Simulation summary

compound & symmetry & functional & remark & energy relative to the composition-weighted average of Zr$_{4}$Ta$_{2}$C$_{5}$ and Zr$_{4}$Ta$_{2}$Si$_{5}$ in their C2/m forms [meV/atom] \\
\hline
monoclinic Ta$_{2}$Zr$_{4}$Si$_{3}$C$_{2}$ & C2 & AM05 & doubtful: it includes the strain energy of another functional's geometry & 197.3 \\